Simulation summary

## GeSi6C3 [R3m, #160], at 3 GPa
r²SCAN+rVV10 results
remark: doubtful: the cell's symmetry or starting geometry may have kept it from a lower structure
volume per atom: 13.5 Å³ per atom

## RhAuCs2Cl6 [Fm-3m, #225]
WC results
mean density of states in a window of roughly ±0.2 eV centred on E_F: 0.890 states/eV per atom

## AuRu9Fe2 [P4/mmm, #123]
PET-OMat-S (machine-learned potential) results
formation energy per atom: 0.23 eV per atom

## Ga3Rh2Fe [P4/mmm, #123], at the lattice parameters of FeRh2Al3
DFT (PBEsol) results
bulk modulus B_0: 229 GPa

## Al6MnSr [P4/mmm, #123]
hybrid DFT (HSE06) results
mean density of states in a window of roughly ±0.2 eV centred on E_F: 0.320 states/eV per atom
spin polarization around the Fermi energy: -24.25 %
maximum spin magnetic moment on a single atom: 3.826 Bohr magnetons

## TeAsI [C2, #5]
MS1 results
remark: doubtful: it includes the strain energy of another functional's geometry
energy relative to the ordered P21/m structure: 89.18 meV per atom

## GaNaCl3Br [P1, #1]
DFT (PBEsol) results
a-axis length: 6.027 Å
b-axis lattice constant: 6.039 Å
c: 6.114 Å
volumetric mass density: 2.631 g/cm^3
average nearest-neighbour interatomic distance: 2.333 Å

## Y2InSc4P7 [R-3m, #166], at 4.5 GPa
DFT (r2SCAN) results
a-axis length: 3.807 Å
c: 65.12 Å
volumetric mass density: 4.201 g/cm^3
average nearest-neighbour interatomic distance: 2.674 Å
mean bond length between the P site and its 6 nearest neighbours: 2.691 Å